First-principles data

| compound | system | theory | remark | result |
|---|---|---|---|---|
| gaseous HfH3Cl⁺ | doublet, rearranged, cation of: chlorotrihydridohafnium | ωB97X-D3(BJ) | - | shortest Hf-H distance 1.800 Å; Hf-Cl distance 2.240 Å |
| aqueous species Ni(C₇H₆N₂)(H₂O)₅²⁺ | octahedral, triplet, ligand bound by 1 ring N, protonated at ring N; ligand, in any protonation state: benzimidazole | B3LYP-D4/C-PCM with no outer waters | - | bond length from Ni to the ligand's ring N 2.039 Å; shortest bond length from Ni to water 2.105 Å; longest bond length from Ni to water 2.112 Å |
| O vacancy holding two H in amorphous In-Ga-Zn oxide (In:Ga:Zn = 5:1:3) | mean value over the sites | HISS | a learned potential made the glass; not checked against measurements | lowest single-hop barrier (charge 0, H moves among the metals) 0.94 eV |
| amorphous InGaZnO₄ generated with a cooling rate of 3 K/ps | O atom (bonded to 4 In; to 4 In and 1 Zn without the defect; 2.88 Å from the defect) at interstitial H (charge +1; as a hydroxyl; nearest metals Zn at 2.6 Å, Ga at 2.6 Å, Zn at 2.7 Å, In at 2.8 Å and In at 3.2 Å) | LAK on r²SCAN geometries | such values missed their lab check; a learned potential made the glass; includes a lasting rearrangement of the glass; the sign means little, as η is near 1 | quadrupole coupling C_Q of ¹⁷O 1.55 MHz |
| amorphous phase of In-Ga-Zn-O with 1:1:4 cation stoichiometry | Zn atom (neighbours O at 1.90, 1.92, 1.94 and 2.12 Å; nearest metal Zn at 2.66 Å; 3.96 Å from the defect) at interstitial H (charge 0; as H on metal; nearest metals Zn at 1.7 Å, Zn at 2.0 Å, Zn at 3.0 Å, Zn at 3.2 Å and In at 3.3 Å) | r2SCAN meta-GGA | a learned potential made the glass; the structure isn't a minimum in HSE06; the isotropic part lacks core polarization; this form is never the stable one in HSE06 | isotropic ⁶⁷Zn hyperfine coupling -8.6 MHz; principal ⁶⁷Zn hyperfine value (smallest in size) -7.4 MHz; principal ⁶⁷Zn hyperfine value (middle in size) -7.9 MHz; principal ⁶⁷Zn hyperfine value (largest in size) -10.4 MHz |
| HBr adsorbed on fluorinated monoclinic HfO2(001), with 7.6 bridging F per nm² | coverage 0.95 per nm², intact | r²SCAN+rVV10 | one of several forms of this termination; the surface is metastable, as it has a lower form; at best metastable, as a reacted form is lower in r2SCAN+rVV10 | net Bader charge on the adsorbate 0.07 e; vacuum level shift on adsorption -0.39 eV |
| clean Mo(110) | C atom (bonded to O and 2 C, and to Mo of the surface) of intact adsorbed acetylacetone (enol), adsorbed at a surface density of 0.89 × 10¹⁴ per cm² | PBEsol ΔSCF on r²SCAN+rVV10 geometries | not checked against measurements | core-level C 1s binding-energy shift (relative to C bonded to O and 2 C in gaseous Hacac, 1.25, 1.43 and 1.50 Å from its heavy neighbours, after adding the adsorbate-free surface's work function) -2.04 eV |
| aqueous binding of C₆H₄O₂²⁻ to [Ni(H₂O)₆]²⁺ yielding [Ni(C₆H₄O₂)(H₂O)₄] + 2 H₂O | ligand, in any protonation state: catecholate | ωB97M-V/C-PCM//B3LYP-D4 with no outer waters | the same calculation in ωB97M-V/SMD missed its lab check; a structure keeps a stray imaginary mode | log10 of the binding constant at 25 °C 35.1 |